DFT results

At the PBEsol level, the (11-20) surface plane of SiC in P-6m2 (thickness t = 10.8 Å) (remark: doubtful: it includes the strain energy of another functional's geometry) shows a specific surface energy of 2.0 J m-2. When SiC (phase not stated) is measured, the mean surface energy is 2.8 J/m² (ceramic).

According to RPBE, a neutral Zn vacancy in zinc-blende ZnS in F-43m (32-atom cell) (remark: doubtful: the moment doesn't fit the electron count, so bands are partly filled on this k-mesh) has a net μ_spin per cell of 0.881 Bohr magnetons and a maximum local spin moment of 0.078 Bohr magnetons.